Simulation summary

We ran r2SCAN+rVV10 on a neutral Sb atom on N's site in GaN(11-20) surface without adsorbates (periodic surface cell, 1.14 nm²) (remark: this method missed its lab check; includes a rearrangement of the surface) and found that its segregation energy, atomic layer 5 → atomic layer 2 (negative values favor segregation) is -1.30 eV and its segregation energy from the fifth to the third atomic layer (negative if favorable) is -0.49 eV.